crystal & case & theory & remark & result \\
\hline
OH-terminated amorphous SiO$_2$ (4.1 OH nm⁻²) & reaction O-[C8H11O2Si]* + MoCl5 → O-MoCl4* + [C8H11O2Si]Cl at a full inhibitor layer of trimethoxy(phenyl)silane (bound by SiPh(OMe)3 + H* → SiC8H11O2* + CH4O; 2.1 per nm²), supercell area 1.45 nm², p$_{gas}$ = 10 Pa & transition-state theory on r2SCAN+rVV10 & not checked against measurements; an unconfirmed saddle; one patch of a glass that a learned potential made; the slab has a lower form; with estimated vibrations & log10 of the net rate per site in s⁻¹ at 250 °C, ignoring competing reactions -15.3; log10 of the net rate per site in s⁻¹ at 400 °C, ignoring competing reactions -12.1; log10 of the net rate per site in s⁻¹ at 550 °C, ignoring competing reactions -10.1 \\
Ru (0001), bare & reaction MoO2Cl2 → MoO2Cl* + Cl* at a full inhibitor layer of acetic acid (bound by AcOH → C2H3O2* + ½ H2; 7.6 per nm²), supercell area 1.57 nm², p$_{gas}$ = 10 Pa & transition-state theory on rev-vdW-DF2//r2SCAN+rVV10 & not checked against measurements; the adsorbed precursor is ionized, so this holds only at about one per cell; the inhibitors move aside, over an unknown barrier; the product can fall back, so it assumes a further step that takes 1 s; with estimated vibrations & log10 of the net rate per site in s⁻¹ at 250 °C, ignoring competing reactions -17.7; log10 of the net rate per site in s⁻¹ at 400 °C, ignoring competing reactions -16.8; log10 of the net rate per site in s⁻¹ at 550 °C, ignoring competing reactions -16.2 \\
NH$_2$/NH-terminated amorphous Si$_3$N$_4$ (4.3 NH$_2$/nm², 4.3 NH/nm²) & reaction N-H* + Ru(tmm)(CO)3 → N-Ru(CO)3(tmm·H)* (Ru(tmm)(CO)3 = tricarbonyl(trimethylenemethane)ruthenium) at a full inhibitor layer of butanal (bound by butanal → C4H8O*; 0.9 per nm²), supercell area 1.16 nm², p$_{gas}$ = 10 Pa & transition-state theory on optB88-vdW//r2SCAN+rVV10 & not checked against measurements; from a constrained structure, not a true saddle; its edge-sharing tetrahedra may be unusually reactive; one patch of a glass that a learned potential made; the product can fall back, so it assumes a further step that takes 1 s; the slab has a lower form; the true top may be higher; with estimated vibrations & log10 of the net rate per site in s⁻¹ at 150 °C, ignoring competing reactions -7.6; log10 of the net rate per site in s⁻¹ at 250 °C, ignoring competing reactions -8.7; log10 of the net rate per site in s⁻¹ at 350 °C, ignoring competing reactions -9.5 \\
W (110), bare & reaction Ru(EtCp)2 → C14H17Ru* + H* (by C-H scission; Ru(EtCp)2 = bis(ethylcyclopentadienyl)ruthenium) at a full inhibitor layer of acetylacetone (enol) (bound by Hacac → C5H7O2* + ½ H2; 2.7 per nm²), supercell area 1.48 nm², p$_{gas}$ = 10 Pa & transition-state theory on r2SCAN+rVV10 & not checked against measurements; an unconfirmed saddle; assumes that the H is carried off; with estimated vibrations & log10 of the net rate per site in s⁻¹ at 150 °C, ignoring competing reactions -13.0; log10 of the net rate per site in s⁻¹ at 250 °C, ignoring competing reactions -10.9; log10 of the net rate per site in s⁻¹ at 350 °C, ignoring competing reactions -9.4 \\
amorphous Al2O3 with 7.2 OH per nm² & reaction O-H* + HfCl4 → O-HfCl3* + HCl at a full inhibitor layer of acetylacetone (enol) (bound by Hacac + OH* → C5H7O2* + H2O; 3.6 per nm²), 1.11 nm² cell, gas at 10 Pa & transition-state theory on ωB97M-V//r2SCAN+rVV10 & not checked against measurements; one patch of a glass that a learned potential made; the slab has a lower form; with estimated vibrations & log10 of the net rate per site in s⁻¹ at 150 °C, ignoring competing reactions -12.6; log10 of the net rate per site in s⁻¹ at 250 °C, ignoring competing reactions -7.7; log10 of the net rate per site in s⁻¹ at 350 °C, ignoring competing reactions -4.5 \\